First-principles data

Crystal, Symmetry, Case, Method, Peak kinetic energy of any non-PKA atom (6.91 eV recoil) [eV], Peak kinetic energy of any non-PKA atom (8.29 eV recoil) [eV], Peak kinetic energy of any non-PKA atom (9.95 eV recoil) [eV], Peak kinetic energy of any non-PKA atom (11.9 eV recoil) [eV], Peak kinetic energy of any non-PKA atom (13.1 eV recoil) [eV], Peak kinetic energy of any non-PKA atom (14.3 eV recoil) [eV]
GaP, F-43m, "recoiling Ga atom, bonded to 4 P, 144-atom cell at 0 K, kicked about 3° off [111], 3° from pointing at a bonded neighbour, on a line that passes 0.1 Å from the P atom 2.4 Å ahead", r²SCAN molecular dynamics, 3.8, 4.7, 5.8, 7.2, 8.1, 8.9